Simulation summary

Within MACE-MPA-0 (machine-learned potential), Ti10Mn8FeNi (I4/mmm, No. 139) is found to have a heat of formation of -0.33 eV/atom.
Within hybrid DFT (HSE06), La2YIn3Se6 (C2/m, No. 12) is found to have an electron effective mass m* of 0.62 m0.
Na4Y2ScInSe8 (C2/m, No. 12) was studied in hybrid DFT (HSE06), where its calculated electronic band gap equals 1.35 eV.
K2PdS2 (Pbam, No. 55) was studied in DFT (r2SCAN), where its heat of formation equals -1.06 eV/atom.